Computed values

[rev-vdW-DF2] RuOF3 on the (0001) surface of ruthenium: minimum Ru(ads)-Ru(surf) bond distance = 2.46 Å, nearest surface Ru distance from adsorbate F = 2.14 Å, nearest surface Ru distance from adsorbate O = 1.92 Å, longest Ru-F bond length in the adsorbate = 2.03 Å, intra-adsorbate Ru–O bond length = 1.84 Å